Calculations on the (100) surface plane of hafnium oxide HfO<sub>2</sub> (P4<sub>2</sub>/nmc, no. 137) (5.4 Å film) with revPBE yield a calculated minimum vertical band gap of 2.818 eV. Experiment gives bulk HfO2 (phase not stated) a smallest direct gap of 5.9 eV.